Crystal  Symmetry  Case  Theory  Remark  Result
cubic Rh3Co  Pm-3m  -  DFT-PBEsol  -  spin polarisation near the Fermi level -0.04 %; largest spin moment on one atom 1.779 μB
tetragonal TaNb2Ge2  P4/mbm  -  PET-MAD-S 1.6 (machine-learned potential)  -  energy of formation -0.45 eV/atom
hexagonal SnMgSeTe  P6_3mc  -  DFT-r2SCAN  -  mean electron mass 0.35 m_e
tetragonal TiSnS4  I-4  1/1 SL  PET-OMat-S (machine-learned potential)  -  shear modulus (Hill average) 6.77 GPa; Young's modulus (Hill average) 16.79 GPa; highest zone-centre vibration of the computed cell 401.1 cm⁻¹; Poisson's ratio (Hill average) 0.240; longitudinal speed of sound in a polycrystal 2.644 km/s; transverse speed of sound in a polycrystal 1.546 km/s
PtRhIn4  Pmmn  2 + 2 superlattice  DFT-r2SCAN  -  energy of formation -0.50 eV/atom
InAl2NAsP  Pc  2 + 2 superlattice  DFT-PBEsol  -  reflectance at 589 nm 28.90 %; refractive index at 589 nm 3.284; extinction coefficient at 589 nm 0.349; refractive index at 193 nm 1.545; extinction coefficient at 193 nm 2.510
cubic ordered Mg0.75Zn0.25Se  P-43m  -  PET-MAD-S 1.6 (machine-learned potential)  -  Poisson's ratio (Hill average) 0.325; longitudinal speed of sound in a polycrystal 4.576 km/s; transverse speed of sound in a polycrystal 2.331 km/s; elastic Debye temperature 264.5 K
orthorhombic ordered Cd0.5Hg0.5SnSe  Pmma  2/2 SL  DFT-r2SCAN  doubtful: the k-mesh, or the interpolation on it, may be too coarse  density of states within about 0.4 eV of the Fermi level 0.153 states/eV per atom